We ran r2SCAN on tetragonal P42/nmc HfO$_{2}$ with Ba and Ta substituting 6.25% and 12.5% of the cations, respectively (zero stress, one Hf$_{26}$Ta$_{4}$Ba$_{2}$O$_{64}$ special quasirandom structure (SQS)) (remark: the same calculation in r2SCAN+rVV10 missed its lab check; the tetragonal cell is distorted, and is tetragonal only on average) and found that its one third of the trace of the static dielectric tensor at fixed strain is 32.8, its smallest eigenvalue of the static ε$_{r}$ tensor at zero strain change is 25.7, its intermediate principal static κ at fixed strain is 34.6 and its largest principal low-frequency dielectric constant, clamped (fixed strain) is 38.2.